First-principles data

a (100)-oriented ordered Ga₀.₄Al₀.₆Sb surface (Imm2) (slab thickness = 8.7 Å) was studied in HSE06, where its electron affinity χ equals 3.83 eV.